LDA run on MnFe5Se6 [P-3m1] finished: N(E) within ~0.4 eV of EF = 1.067 states/eV per atom, near-EF spin polarization = -2.65 %, maximum atom-resolved spin moment = 2.452 μ_B
PBE run on TiMoN2 [P-3m1], (10-10) surface, 4.9 Å film finished: N(E) within ~0.2 eV of EF = 0.510 states/eV per atom
PET-MAD-S 1.6 (machine-learned potential) run on monoclinic ordered K2Se2.5S0.5 [Cm, #8] finished: bulk modulus = 17 GPa
PBE+D3(BJ) run on trigonal HfPt2S6 [P-31m, #162], 2D slab, 2L finished: harmonic average of the effective mass of holes over crystal directions = 1.014 m₀
EAM (force field) run on gamma-TiCu(110) [P4/nmm, #129], t_film = 6.6 Å finished: surface energy = 1.51 J/m^2
PBEsol run on WCoSi4 [P4/mmm] finished: N(E) within ~0.4 eV of EF = 0.289 states/eV per atom
r2SCAN run on NbAsP, thin film exposing the (100) face, roughly 8 angstroms thick, using the ordered phase's crystallographic axes finished: workfunction = 3.72 eV
LDA run on trigonal Ta2CN(11-20) [P3m1, #156], t_film = 8.1 Å finished: workfunction = 4.23 eV
HSE06@PBE run on monoclinic ZrPtS2Se2 [Pm, #6] finished: theoretical minimum direct band gap = 1.361 eV
PBE+D3(BJ) run on hexagonal TaWS2Se2 [P-6m2, #187] finished: V/N = 19.3 Å³ per atom
PBEsol run on monoclinic ordered Mg0.5Zn0.5O [C2/m, #12] finished: V/N = 9.5 Å³ per atom
PBEsol run on monoclinic TeSe [C2, #5], Br substituting for Te (site 2 of 2), doped with 5.56% bromine finished: theoretical occupied-unoccupied gap = 0.000 eV
LDA run on rhombohedral zinc zirconate [R3c, #161] (remark: doubtful) finished: harmonic average of the effective mass of holes over crystal directions = 2.646 m₀
PBE run on tetragonal CsMn2P2 [I4/mmm, #139], Ba substituting for Cs, 1 out of 5 finished: N(E) within ~0.4 eV of EF = 0.663 states/eV per atom, near-EF spin polarization = -57.43 %, M_tot per cell = 17.28 μ_B, maximum atom-resolved spin moment = 1.861 μ_B
HSE06@PBE run on trigonal ordered In0.5Ga0.5Se [P-3m1, #164], 2D slab, 2L finished: ionization potential (IP) = 5.85 eV
PBE+D3(BJ) run on Ga2Al2BP5 [Cm], neutral P vacancy (next to 3 B and 1 Ga), 30-atom cell, from the pure elements (remark: doubtful: it includes the strain energy of another functional's geometry) finished: defect formation enthalpy ΔHf = 2.67 eV
r2SCAN run on tetragonal ordered Sn0.5Ge0.5S2 [I41/a, #88], Sb substituting for Ge, 1 out of 10 (remark: doubtful: it includes the strain energy of another functional's geometry) finished: substitutional energy = 1.58 eV
PBE run on tetragonal GaAl3P2Sb2 [P-4m2, #115], S substituting for P, 1 out of 8 finished: unit-cell parameter a = 4.182 Å, cell parameter along the c axis = 11.48 Å, avg. dopant–NN distance (4 neighbors) = 2.491 Å, relative change in mean atomic volume = 0.006 %
revPBE run on monoclinic magnesium metasilicate(001) [C2/m, #12], t_film = 5.5 Å (remark: doubtful: it includes the strain energy of another functional's geometry) finished: surface energy = 1.25 J/m^2
HSE06@PBE run on alpha-quartz GeO2 [P3121], (0001) surface, 9.5 Å film finished: theoretical energy band gap = 5.43 eV; vs measured: bulk GeO2 (hexagonal, quartz type, P3121): band gap 6.6 eV
r2SCAN run on tetragonal Si2CGe [P-4m2, #115], Bi substituting for Ge, doped with 25% bismuth finished: N(E) within ~0.4 eV of EF = 0.213 states/eV per atom
LDA run on hexagonal Mo3InSe3 [P63/m, #176], Bi substituting for In, 1 out of 4 finished: substitutional energy = 1.52 eV
revPBE+D3(BJ) run on MgZnSi2O6 [R3] finished: theoretical widest gap in the density of states around EF = 4.666 eV, theoretical occupied-unoccupied gap = 4.666 eV
PBEsol run on Hf3TiAl2C2 [P3m1] finished: N(E) within ~0.4 eV of EF = 0.345 states/eV per atom
PBE run on rhombohedral CuTiO2(11-20) [R-3m, #166], t_film = 5.8 Å finished: N(E) within ~0.2 eV of EF = 0.719 states/eV per atom
PBE run on Ti [P6/mmm], (10-10) surface, 14.5 Å film finished: workfunction = 3.49 eV; vs measured: Ti (P63/mmc): work function 4.33 eV (approximate)
MACE-MPA-0 (machine-learned potential) run on In2Te3 [R-3m], sheet, 1 layer (remark: doubtful: it includes the strain energy of another functional's geometry) finished: ΔHf = -0.27 eV atom⁻¹
PBEsol run on tetragonal Zr4TaC5(110) [I4/mmm, #139], t_film = 4.6 Å finished: average nearest-neighbor distance ⟨dNN⟩ = 2.195 Å, geometric slab thickness excluding atomic radii = 2.262 Å, shortest interatomic distance = 2.083 Å
PBE+D3(BJ) run on In4AlP5 [R3m] finished: GH = 33.17 GPa, E_VRH = 85.70 GPa, second-order elastic constant C11 = 119.8 GPa, second-order elastic constant C12 = 46.32 GPa
PBEsol run on MgCd3Zn2Te6 [P3m1], neutral Zn vacancy (site 2 of 2), 36-atom cell (remark: doubtful: the moment doesn't fit the electron count, so bands are partly filled on this k-mesh) finished: M_tot per cell = 1.552 μ_B, maximum atom-resolved spin moment = 0.159 μ_B
PBE run on GeSe2, Sb substituting for Ge in a sheet, 1 in 12 finished: workfunction = 5.56 eV
PBEsol run on hexagonal WSiC2 [P63mc, #186], Sb substituting for Si, 1 out of 8 finished: unit-cell parameter a = 3.107 Å, cell parameter along the c axis = 11.33 Å, avg. dopant–NN distance (4 neighbors) = 2.108 Å, relative change in mean atomic volume = 2.342 %